RuIr3O8 (C2/m), +3% [001]/[100] shear strain
functional: DFT (r2SCAN)
density of states within about 0.4 eV of the Fermi level: 0.458 states/eV per atom
energy relative to the unstrained cell: 6.667 meV/atom
shear stress: 6.754 GPa

Ga3PAs2 (P3m1)
functional: GFN1-xTB (tight binding)
lowest optical phonon at the zone centre (negative if imaginary): 46.77 cm⁻¹

B2NP (Cm)
functional: HSE06@PBE
calculated smallest direct gap: 1.993 eV

Ge2SiC (P3m1), +3% biaxial strain in the (0001) plane, other dimensions held
functional: DFT-LDA
calculated band gap: 0.00 eV

HfWN2 (P-3m1), under biaxial strain of +1% in the (10-10) plane, other dimensions fixed
functional: DFT (PBE)
calculated band gap: 0.00 eV

Bi4Se3Te3 (Pm)
functional: SevenNet-0+D3(BJ) (machine-learned potential)
volume: 29.5 Å³ per atom

Pb2TiMnO6 (P4/mmm)
functional: DFT (r2SCAN)
density of states within about 0.2 eV of the Fermi level: 0.138 states/eV per atom
spin polarisation near the Fermi level: 69.40 %
largest spin moment on one atom: 2.885 μB

MnFeCo2Ni4 (P-4m2), same cell size and shape as MnFeNi4Pt2
functional: DFT (PBE)
mean distance to the nearest neighbour: 2.589 Å
mean distance from the Co site to its 12 nearest neighbours: 2.616 Å

CdIn2SnSb4 (Cm)
functional: DFT (PBEsol)
mean distance from the In site to its 4 nearest neighbours: 2.823 Å

Cs2YAsSe (P-6m2), -1% biaxial strain in the (0001) plane
functional: DFT-LDA
strain normal to the (0001) plane: 0.634 %

WMo3N4 (Cmce)
functional: PET-MAD-S 1.6 (machine-learned potential)
remark: doubtful: the cells may differ in a second way, such as a distortion that only some of them made, so their differences needn't come from the stated change
formation energy: -0.46 eV per atom

B2 TiPd (Pm-3m)
functional: DFT (r2SCAN)
density of states within about 0.2 eV of the Fermi level: 1.458 states/eV per atom
mean Fermi velocity: 3.690 10⁵ m/s